Computed values

With DD-PBE0 on HSE06 geometries, we obtain for a lithium dopant on a gallium site (LiGa) in GaN (gallium nitride) (charge 0, spin 1, about Cs symmetry, nucleus: Ga with 4 N at 1.94 to 1.95 Å, 3.54 Å from the atom with the most spin) a nuclear quadrupole coupling constant (NQCC) of gallium-69 of -1.69 MHz and a Voronoi atomic spin population ρ of -0.002 electrons.